First-principles data

Calculations on a phosphorus atom occupying a tellurium lattice site in KMgTlSiTe4 (I222) (1 out of 16) with r2SCAN+D3(BJ)-ATM yield a total spin magnetic moment of the cell of 1 μ_B and a maximum local spin moment of 0.372 μ_B. Calculations on an oxygen atom occupying a nitrogen lattice site (site 1 of 2) in Ba2CN2BrI (Cm) (1 out of 8) with PBEsol (remark: doubtful: the moment doesn't fit the electron count, so bands are partly filled on this k-mesh) yield a total spin magnetic moment of the cell of 0.780 μ_B and a maximum local spin moment of 0.043 μ_B.